Pt6Sn2P [P-62m, no. 189]
functional: r²SCAN
crystal density: 16.13 g cm⁻³
decomposition energy (negative if stable): 171 meV atom⁻¹
cohesive energy (E_coh): 5.19 eV atom⁻¹
DOS at the Fermi level: 0.22 per eV per atom

LiMgHf2Si2 [P-4m2], (111) surface
functional: GGA-PBE
surface energy γ: 1.19 J/m^2

YBS3 [Pna21, no. 33], P substituting for S
functional: the study of a defect (r2SCAN+rVV10, against HSE06's band edges)
ΔHf of the defect at EF = E_VBM + Eg/2 in its most favorable growth limit: 2.32 eV

RbCdAlF6 [F-43m, no. 216]
functional: r²SCAN
STH binding energy: 1.43 eV
self-trapped hole level depth: 3.69 eV

BPSe2S2 [P1, no. 1]
functional: r2SCAN+rVV10
magnetization M: 0.00 μB per atom

K4Pt2B [I4/mmm, no. 139]
functional: r²SCAN
magnetization M: 0.00 μB per atom

TlPb2BrCl6 [P21/c, no. 14]
functional: HSE
calculated smallest valence-to-conduction band separation at the same k-point: 2.87 eV

K3Au5In [Imma, no. 74]
functional: r2SCAN+rVV10
crystal density: 8.86 g cm⁻³
decomposition energy (negative if stable): -4 meV atom⁻¹
cohesive energy (E_coh): 3.05 eV atom⁻¹
DOS at the Fermi level: 0.28 per eV per atom

arsenic-doped ZnTe containing 10 mol% CdTe, with a dopant concentration of 10^20.1 cm⁻³, grown at 1000 °C and anion share 0.1
functional: VASP (PBEsol with hybrid band edges)
log10 of the hole concentration in cm⁻³: 19.79
acceptor energy level: 0.0519 eV
log10(compensating charge concentration [cm^-3]): 19.78
dopant chemical potential relative to saturation: 0.181 eV

ThCo2Si2 [I4/mmm, no. 139]
functional: r²SCAN
crystal density: 8.62 g cm⁻³
decomposition energy (negative if stable): -110 meV atom⁻¹
cohesive energy (E_coh): 5.69 eV atom⁻¹
DOS at the Fermi level: 0.52 per eV per atom

Ba2GaSbO6 [Fm-3m, no. 225]
functional: r2SCAN with spin-orbit coupling
valley splitting at the valence band maximum (r2SCAN): 0.000 meV

layer of CdS on −1.5%-strained Ga3InAs3Sb, starting with the cation plane
functional: GGA-PBEsol
absolute barrier strain: 0.578 %

La2As [I4/mmm], (001) surface
functional: GGA-PBE
surface energy γ: 0.63 J/m^2

GaSb (dopant: Zn, doping density: 10^18.8/cm³, growth: 400 °C at anion share 0.6)
functional: VASP (PBEsol with hybrid band edges)
log10 of the hole concentration in cm⁻³: 18.80
log10(compensating charge concentration [cm^-3]): 13.15
common logarithm of the solubility per cubic centimeter: 20.01
dopant chemical potential relative to saturation: -0.399 eV

TmCuPb [F-43m], (100) surface
functional: r²SCAN
molecular CH4 adsorption energy (DFT, r2SCAN): -0.14 eV

matlockite PbClF(0 0 1) surface
functional: HSE06, with the vacuum from r2SCAN+rVV10
ionization energy (HSE06): 8.13 eV
HSE06 electron affinity of the most stable surface: 3.58 eV